When rhombohedral ordered AlAs0.2Sb0.8 (R3m, no. 160) is calculated with GGA-PBEsol, the reciprocal of the direction-averaged inverse hole effective mass is 0.182 m_0, the isotropic shear modulus μ (Hill approximation) is 30.12 GPa, the polycrystalline Young's modulus (Hill) is 76.69 GPa, the single-crystal elastic constant C11 is 101.2 GPa and the single-crystal elastic constant C12 is 35.72 GPa.